[HSE06 on r2SCAN geometries] crystalline germanium (Fd-3m) doped to 1.4×10²¹ cm⁻³ with substitutional titanium (3.12 atomic percent), neutral dopants on a regular lattice, r2SCAN cell of the dopant-free crystal, SOC off, L valley used for the CBM (remark: not checked against measurements): lowest Ti d-level centroid in the CB, E − E_VBM = 1.54 eV, onset of the lowest Ti d-derived states in the conduction band above the valence band maximum = 1.10 eV, maximum energy of the lowest Ti d-derived band within the conduction band above E_VBM = 1.89 eV, electron filling of the lowest Ti d-derived level in the conduction band = 0.0 %, localisation on the Ti atom of the lowest Ti d band in the conduction band = 56 %